| Crystal | Space group | Case | Theory | Volume [A^3/atom] |
|---|---|---|---|---|
| C2HBr5 | Pnma | at 1.5 GPa | r²SCAN+rVV10+SOC | 22.4 |
| Sn3PtS8 | P-3m1 | - | PET-MAD-S 1.6+D3(BJ) (machine-learned potential) | 21.6 |